Computed values

Cd4Te5Zn (Cm, #8), (010)-oriented surface, 4.5 Å film by N12 → E_vac − E_VBM 5.17 eV
Al2GaN3 (C2/m, #12), (100)-oriented surface, 18.5 Å film by optB88-vdW → E_vac − E_VBM 4.99 eV
TlSe-type GaInSe2, (100)-oriented surface, 4.1 Å film by PBEsol → E_vac − E_VBM 5.34 eV
CdI2, Zn substitutional on Cd (Zn_Cd) in a sheet, 1 in 16 by r2SCAN → E_vac − E_VBM 6.69 eV
K2Pd3Te4 (Fmmm), (001) surface, 13.5 Å film by revTPSS → E_vac − E_VBM 3.54 eV
Ba2CdAsBi (Cmc21), (100) surface, 4.7 Å film by PBEsol → E_vac − E_VBM 2.49 eV
LiPSr (P63/mmc, #194), (11-20)-oriented surface, 10.9 Å film by r2SCAN → E_vac − E_VBM 3.49 eV
GaBiO4 (Cmmm), (010) surface, 10.1 Å film by PBEsol+D3 → E_vac − E_VBM 7.53 eV
GaO4Ta (Pnc2, #30), (110)-oriented surface, 8.5 Å film by HISS → E_vac − E_VBM 10.21 eV
GeIO6Rb (P312, #149), (11-20)-oriented surface, 10.1 Å film by PBEsol → E_vac − E_VBM 6.51 eV
F2O6P2Zr, two-dimensional structure by r2SCAN → E_vac − E_VBM 8.30 eV
BrH2Lu, two-dimensional structure by LDA → E_vac − E_VBM 4.70 eV
Ag2MgSiTe4 (I-42m, #121), (100)-oriented surface, 15.7 Å film by SCAN → E_vac − E_VBM 5.73 eV
Br4Cs2Mg (I4/mmm, #139), (100)-oriented surface, 13.4 Å film by r2SCAN → E_vac − E_VBM 5.69 eV
CaSn2Te3, (001) film, about 13 Å thick ({110} on the underlying cubic axes), with Se for the outermost Te by optB88-vdW → E_vac − E_VBM 5.35 eV
SrAg2Te2 (I4/mmm), (100) surface, 4.2 Å film by PBEsol → E_vac − E_VBM 3.69 eV
Cl4GaOTa, Br substitutional on Cl (Br_Cl) in a sheet, 1 in 16 by r2SCAN → E_vac − E_VBM 7.16 eV
BeCdSSe (P3m1), (11-20) surface, 17.1 Å film by HSE06 → E_vac − E_VBM 5.55 eV
Cu2S3Zr (C2/m, #12), (110)-oriented surface, 10.9 Å film by mBEEF → E_vac − E_VBM 5.70 eV
Cl2HRb3, (11-20)-cut slab, about 9 Å thick ({110} on the underlying cubic axes), with Cs for the outermost Rb by PBEsol → E_vac − E_VBM 3.71 eV
ZnPS3 (R-3), sheet, 4 layers by r2SCAN+rVV10 → E_vac − E_VBM 6.35 eV
CsLiCl2 (P4/nmm), (001) surface, 9.4 Å film by HISS → E_vac − E_VBM 7.27 eV
N2OTi2 (Cmc21, #36), (010)-oriented surface, 12.0 Å film by N12-SX → E_vac − E_VBM 5.35 eV
GeO4Si (Cmmm, #65), (010)-oriented surface, 6.1 Å film by r2SCAN+rVV10 → E_vac − E_VBM 8.38 eV